When GeMg<sub>2</sub>Se<sub>6</sub>Sn (R3) is calculated with vdW-DF-cx, the average DOS within approximately ±0.2 eV of the Fermi level is 0.141 states/eV per atom.

We ran SCAN+rVV10 on Ge<sub>3</sub>Lu<sub>4</sub>O<sub>14</sub>Si (R-3m) (remark: doubtful: it includes the strain energy of another functional's geometry) and found that its E<sub>f</sub> is -3.08 eV/atom.

When CsBe4P3 (P4/mmm) (-1% uniaxial strain along [100]) is calculated with DD-r²SCANH, the calculated energy gap is 1.67 eV.

We ran GGA-PBEsol on Bi<sub>2</sub>PdPt<sub>2</sub> (R-3m) (biaxially strained by +2% in the (0001) plane, cell otherwise fixed) (remark: without LO-TO splitting) and found that its ω<sub>max</sub>(Γ) is 157 1/cm.